1. 4H-SiC (P6_3mc), (10-10)-oriented surface, 10.7-Å-thick slab passivated with hydrogen: revPBE+D3(BJ) computed min. direct gap 2.582 eV; vs expt.: bulk SiC (cubic, F-43m): smallest direct gap 6.0 eV (300 K)
2. LiPbOI (C2/m), (010)-oriented surface, 10.1 Å thin film: r2SCAN+rVV10 ionisation energy 5.96 eV
3. ordered In0.5Al0.5Sb0.25P0.25As0.5 (Pm): DFT (PBE) isotropic aggregate VP 4.615 km/s, vt (polycrystal) 2.609 km/s, ΘD (elastic) 287.7 K
4. ordered Ga0.4Al0.6P0.8As0.2 (Cm), (010)-oriented surface, 7.8 Å thin film: HSE06@PBE conduction band minimum below the vacuum level 4.00 eV
5. In2NP, slab model of the (100) surface, ~8 Å thick, indexed on the ordered crystal's axes: DFT (PBEsol) ionisation energy 5.29 eV
6. TiWSi4 (F222), (110) surface, 6.0 Å film: DFT-LDA E_vac − EF 4.52 eV
7. ordered Si0.5Ge0.5 (P-6m2), with +0.8% equibiaxial strain applied parallel to (0001): r2SCANh computed largest energy gap near the Fermi level 1.022 eV, computed ε(lowest unoccupied) − ε(highest occupied) 1.022 eV; vs expt.: Si0.5Ge0.5 (alloy, amorphous): optical gap 1.45 eV (film, hydrogenated a-Si,Ge:H, about 50 at.% Ge, glow discharge, Tauc plot)
8. Hf4TiSnS12 (P-1), 2D sheet, 2 monolayers: HSE06 hybrid DFT computed Eg 1.37 eV
9. TiS, slab model of the (10-10) surface, approximately 8 Å thick, with Se on the outermost S sites: r2SCAN meta-GGA E_vac − EF 4.06 eV
10. TiMo3N2 (Imm2), (100)-oriented surface, 6.4 Å thin film: DFT (PBE) computed Eg 0.00 eV
11. ThCu2Si2 (P4/nmm), (100) surface, 8.2 Å film: DFT (PBEsol) density of states N(E) averaged over approximately EF ± 0.2 eV 0.490 states/eV per atom
12. MgCdZn2O4 (P3m1), (11-20) surface, 8.3 Å film: PBE+D3 (remark: doubtful: it includes the strain energy of another functional's geometry) specific surface energy 1.32 J m⁻²
13. ordered SnS0.5Se0.5 (R-3m), neutral V_S, supercell size: 28 atoms: DFT (PBEsol) computed ε(lowest unoccupied) − ε(highest occupied) 0.000 eV, computed largest energy gap near the Fermi level 0.207 eV
14. ordered SnSe0.5Te0.5 (C2/m), 2D sheet, 2 monolayers: r2SCAN+rVV10 conduction band minimum below the vacuum level 3.54 eV
15. TiSi2, (001) film, about 7 Å thick, with Ta for the outermost Si: r2SCAN meta-GGA density of states N(E) averaged over approximately EF ± 0.2 eV 1.049 states/eV per atom
16. 1T-SnSe2 (P-3m1), As substituting for Se, 1 in 18: DFT-LDA (remark: doubtful: it includes the strain energy of another functional's geometry) substitution energy E_sub 1.35 eV